DFT results

RuPdNi<sub>2</sub>Si<sub>2</sub>Ge<sub>2</sub> (Pm) by DFT (PBEsol) → cell volume per atom 13.5 A^3/atom
HfTiN<sub>2</sub> (Pmmn), +3% biaxial (001) strain at constant perpendicular cell length by DFT (PBEsol) → nearest-neighbor distance averaged over all atoms 2.189 Å, d<sub>min</sub>(Ti–first shell) 2.158 Å, longest Ti bond length in the first coordination shell 2.252 Å
TlAu<sub>2</sub>CrF<sub>6</sub> (Fm-3m) by PBE+U → net magnetization 0.00 μ_B/atom
Sc<sub>2</sub>In<sub>2</sub>AlN<sub>5</sub> (Imm2), sheared by +4.5% between the [100] and [010] axes by SevenNet-0 (machine-learned potential) → E<sub>strained</sub> − E<sub>unstrained</sub> 8.035 meV/atom, τ 4.932 GPa
Zn<sub>7</sub>S<sub>4</sub>Se<sub>3</sub> (R3m), biaxial ε<sub>∥</sub> = +0.8%, (0001) plane by DFT (PBEsol) → cell volume per atom 20.8 A^3/atom
PdNb2S3Se3 (Cm), -0.8% uniaxial strain along [010] by PBE+D3(BJ) → cell parameter a 12.01 Å, b 3.253 Å, unit-cell edge length c 10.09 Å, mass per unit volume 5.848 g cm⁻³, nearest-neighbor distance averaged over all atoms 2.458 Å, d<sub>min</sub>(Se–first shell) 2.454 Å
GaIn<sub>2</sub>SbAs<sub>2</sub> (I-4m2) by DFT (PBE) → min. optical phonon freq. at Γ (imag. as negative) 40.15 cm-1
HfSi<sub>2</sub>O<sub>6</sub> (C222), 2 GPa by DFT (PBEsol) → electron effective mass m* 0.56 m_e